Calculated properties

crystal & symmetry & theory & remark & r²SCAN co-adsorption energy of adjacent NH$_3$ fragments [eV] \\
\hline
CaSmGa (210) & Pnma, no. 62 & r2SCAN & on (210), next to Ca and Sm & -2.28 \\
La$_4$Sb$_2$O (001) & I4/mmm, no. 139 & r2SCAN & on (001), next to La & -1.01 \\